Calculated properties

[HSE] InAu2Ca(10-10) [P6_3/mmc, #194], 4.1 Å slab (remark: doubtful: it includes the strain energy of another functional's geometry): surface energy per unit area = 0.95 J m⁻²
[GGA-PBEsol] Ni2Np [C2/m, #12]: unit cell dimension a = 8.431 Å, lattice parameter b = 4.868 Å, lattice parameter c = 4.921 Å
[r2SCAN+D4] GaZn2Ag9 [P4/mmm, #123], neutral zinc-on-silver antisite (ZnAg) (site 4 of 4), calculated in a cell of 24 atoms: electronic density of states near the Fermi level (within about 0.4 eV) = 0.272 states/eV per atom
[GGA-PBEsol] 4H-silicon carbide [P6_3mc, #186], silver substituting for silicon (AgSi) (site 1 of 2), 1 of 16 replaced (remark: doubtful): total spin magnetic moment of the cell = 0.995 μ_B